Q: What does r2SCAN+rVV10 and r2SCAN give for CdInPSe (space group R3m)?
A: The wavenumber of the most intense infrared band is 307 1/cm, the infrared intensity I_IR of the strongest IR-active phonon is 550 km/mol, the total integrated IR intensity is 1089 km/mol and the wavenumber of the highest-lying longitudinal polar phonon is 333 1/cm.

Q: What does r2SCAN and HSE06 give for orthorhombic LaYbO3 (space group Pnma)?
A: The wavenumber of the most intense infrared band is 226 1/cm, the infrared intensity I_IR of the strongest IR-active phonon is 710 km/mol, the total integrated IR intensity is 4535 km/mol and the wavenumber of the highest-lying longitudinal polar phonon is 612 1/cm.